Computed values

Crystal & Space group & Case & Theory & Remark & Result \\
\hline
SrCd(CO$_3$)$_2$(10$\bar{1}$4) surface & R$\bar{3}$ & - & DFT-r2SCAN & - & specific surface energy 0.41 J m⁻² \\
BiMo$_2$O$_7$(O$_3$) & P2$_1$/m & (20$\bar{1}$) face & r²SCAN+rVV10 & - & specific surface energy 0.31 J m⁻² \\
CoGa2 & P4/mmm & - & the RPA on formation and cohesion (on r²SCAN's orbitals) & from ferromagnetic hcp Co & formation energy in the random phase approximation -0.256 eV per atom \\
Sc$_4$Pt$_7$Si$_2$ (scandium platinum silicide) & Pbam & - & DFT-r2SCAN & - & compression modulus 178 GPa \\